Compound  Theory  Remark  Result
amorphous 58SiO2·35SrO·7BaO  r2SCAN with HSE06's shift  a learned potential made the glass  calculated band gap energy by the Tauc method 5.97 eV; real part of the refractive index at 633 nm 1.603
amorphous Zr71Hf29 oxynitride with 37% N  r2SCAN with HSE06's shift  a learned potential made the glass  calculated band gap energy by the Tauc method 3.32 eV; real part of the refractive index at 633 nm 2.452
amorphous Sb8Te75Se17  r2SCAN with HSE06's shift  a learned potential made the glass; this method failed a lab check: Tauc gap, between like materials  calculated band gap energy by the Tauc method 0.612 eV
a-Al0.56Si0.44O1.067N0.436  r2SCAN with HSE06's shift  a learned potential made the glass  calculated band gap energy by the Tauc method 5.31 eV; real part of the refractive index at 633 nm 1.748
amorphous 32.4La2O3·41.4TiO2·20.7HfO2·5.5Lu2O3  r2SCAN with HSE06's shift  a learned potential made the glass  calculated band gap energy by the Tauc method 4.40 eV; real part of the refractive index at 633 nm 2.128
amorphous 11.7Al2O3·88.3TeO2  r2SCAN with HSE06's shift  a learned potential made the glass  calculated band gap energy by the Tauc method 3.59 eV; real part of the refractive index at 633 nm 2.087
amorphous 42.6Al2O3·45SiO2·12.4Na2O  r2SCAN with HSE06's shift  a learned potential made the glass  calculated band gap energy by the Tauc method 5.96 eV; real part of the refractive index at 633 nm 1.552
a-Ge33Sb25Te27S15  r2SCAN with HSE06's shift  a learned potential made the glass; this method failed a lab check: Tauc gap, between like materials  calculated band gap energy by the Tauc method 0.327 eV
a-Si0.89Ca0.11O1.087N0.535  r2SCAN with HSE06's shift  a learned potential made the glass  calculated band gap energy by the Tauc method 5.45 eV; real part of the refractive index at 633 nm 1.700
a-Ga8Ge12Sb14Te66  r2SCAN with HSE06's shift  a learned potential made the glass; this method failed a lab check: Tauc gap, between like materials  calculated band gap energy by the Tauc method 0.676 eV
amorphous 35.3Ta2O5·32.8La2O3·31.9TiO2  r2SCAN with HSE06's shift  a learned potential made the glass  calculated band gap energy by the Tauc method 4.63 eV; real part of the refractive index at 633 nm 2.109
amorphous 28.8Ta2O5·56.1ZrO2·15.1La2O3  r2SCAN with HSE06's shift  a learned potential made the glass  calculated band gap energy by the Tauc method 4.96 eV; real part of the refractive index at 633 nm 2.132
a-Si0.73B0.27O0.693N0.781  r2SCAN with HSE06's shift  a learned potential made the glass  calculated band gap energy by the Tauc method 5.24 eV; real part of the refractive index at 633 nm 1.747
amorphous 58.7Al2O3·20.6SiO2·20.6TiO2  r2SCAN with HSE06's shift  a learned potential made the glass  calculated band gap energy by the Tauc method 4.49 eV; real part of the refractive index at 633 nm 1.731
a-Sb36Te34Se30  r2SCAN with HSE06's shift  a learned potential made the glass; this method failed a lab check: Tauc gap, between like materials  calculated band gap energy by the Tauc method 0.870 eV
a-B0.58Si0.24Y0.18O0.76N0.573  r2SCAN with HSE06's shift  a learned potential made the glass  calculated band gap energy by the Tauc method 4.87 eV; real part of the refractive index at 633 nm 1.799
amorphous Sn51Zn25In24 oxide  r2SCAN with HSE06's shift  a learned potential made the glass  calculated band gap energy by the Tauc method 2.11 eV; real part of the refractive index at 633 nm 2.101
amorphous 89.5SiO2·10.5B2O3  r2SCAN with HSE06's shift  a learned potential made the glass  calculated band gap energy by the Tauc method 8.47 eV; real part of the refractive index at 633 nm 1.450
a-Ge28Te22Se7S43  r2SCAN with HSE06's shift  a learned potential made the glass; this method failed a lab check: Tauc gap, between like materials  calculated band gap energy by the Tauc method 1.44 eV
a-Si0.51Sr0.3Al0.19O1.187N0.278  r2SCAN with HSE06's shift  a learned potential made the glass  calculated band gap energy by the Tauc method 5.06 eV; real part of the refractive index at 633 nm 1.686
a-Zr0.88Y0.12O1.34N0.4  r2SCAN with HSE06's shift  a learned potential made the glass  calculated band gap energy by the Tauc method 3.51 eV; real part of the refractive index at 633 nm 2.357
a-Ge27As36Te37  r2SCAN with HSE06's shift  a learned potential made the glass; this method failed a lab check: Tauc gap, between like materials  calculated band gap energy by the Tauc method 0.564 eV
a-Al0.44Hf0.4La0.16O1.48N0.146  r2SCAN with HSE06's shift  a learned potential made the glass  calculated band gap energy by the Tauc method 4.64 eV; real part of the refractive index at 633 nm 1.978
amorphous 71SiO2·29CaO  r2SCAN with HSE06's shift  a learned potential made the glass  calculated band gap energy by the Tauc method 6.44 eV; real part of the refractive index at 633 nm 1.567